As-vacancy defect close to the Al2O3-on-InAs(001) interface (InAs termination: In), site 5.1 Å inside InAs from interface 1, where the upper (001) face of InAs, terminated by cations, meets Al2O3, with 4 In nearest neighbours by DFT-HSE06 (remark: one site in one model; shallow levels aren't counted) -> stable charge from the valence band maximum to the conduction band minimum of InAs 1 e